The (001) surface of Li3Nb2WO6 (space group P-1) was studied in r2SCAN (remark: may be polar), where its surface energy equals 1.23 J/m². The (1 1 0) facet of Ba23Pt11Au2O36 (space group #6) was studied in r2SCAN, where its surface energy equals 0.71 J/m². Within r2SCAN+rVV10, the (01-18) surface of CuPt-ordered Ga2SbAs (space group R3m) is found to have a surface energy of 0.72 J/m². The (0 0 1) facet of MgGaAlO4 (space group #74) was studied in r2SCAN, where its surface energy equals 1.43 J/m². The (0 0 1) facet of NaLiO (space group #129) was studied in r2SCAN, where its surface energy equals 0.51 J/m². The (1 0 0) facet of perovskite PrScO3 was studied in r2SCAN, where its surface energy equals 1.34 J/m². The (100) surface of MnCo (space group Pm-3m) was studied in r2SCAN, where its surface energy equals 2.32 J/m². Within r2SCAN, the (1 1 1) facet of BaIrAs2 (space group #63) is found to have a surface energy of 0.67 J/m².